DFT results

compound  system  functional  length of the new Si-H bond in the product [Å]
(2×1) Si(100) with H on every dimer atom, one each  etch step (*Si)SiF3 + HF(g) + HF(g) → *SiH + HF(g) + SiF4(g) (HF breaking the last Si-Si back bond, with a second HF as the proton's relay; once the site has reacted with 2 HF), cell area 1.18 nm²  r2SCAN+rVV10  1.48